DFT results

We ran PBEsol on phosphorus substituting for sulfur (site 1 of 5) in Zn6S5Se (P3m1, No. 156) (doped with 20% phosphorus) and found that its lattice constant a is 3.783 Å, its lattice constant c is 19.08 Å, its mean distance from the doped site to its 4 nearest neighbours is 2.359 Å and its change in volume per atom is 0.072 %.

When the (100) surface plane of stishovite (SiO2) (slab thickness = 4.2 Å) is calculated with PBEsol, the mean distance to the nearest neighbour is 1.706 Å, the distance between the film's outermost nuclei is 3.871 Å and the shortest distance between two atoms is 1.700 Å.

When ordered TiSi0.5Ge0.5 (C2/m, No. 12) is calculated with PBE, the lattice constant a is 8.446 Å, the lattice constant b is 3.670 Å and the lattice constant c is 4.465 Å.

When potassium silver gold arsenide (K4AgAuAs2) (C2/m, No. 12) is calculated with PBEsol, the hole mass (harmonic mean over directions) is 1.573 m_e, the shear modulus (Hill average) is 11.74 GPa, the Young's modulus (Hill average) is 30.18 GPa and the highest zone-centre vibration of the computed cell is 223.7 cm⁻¹.

When the (100) surface plane of scandium niobium oxide (ScNbO4) (Pmn2_1, No. 31) (slab thickness = 10.2 Å) is calculated with PBE (remark: doubtful: it includes the strain energy of another functional's geometry), the surface energy is 0.79 J/m2.

We ran PET-MAD-S 1.6 (machine-learned potential) on ordered Al0.25In0.25Ga0.5As (Pm, No. 6) and found that its volume is 24.2 Å³/atom.

When the GeSi2N4(010) surface (P2_1/m, No. 11) (slab thickness = 7.4 Å) is calculated with HSE06, the calculated smallest direct gap is 2.201 eV.

When the rhombohedral perovskite LaAlO3(11-20) surface (slab thickness = 10.8 Å) is calculated with PET-MAD-S 1.6 (machine-learned potential), the surface energy is 1.61 J/m2.